{"formula": "K4Ca4As3P", "sg": "I4mm", "xc": "r2SCANh", "remark": "doubtful: it includes the strain energy of another functional's geometry", "KCaAs–KCaP mixing energy (P4/nmm endmembers as reference) [meV atom⁻¹]": 0.639}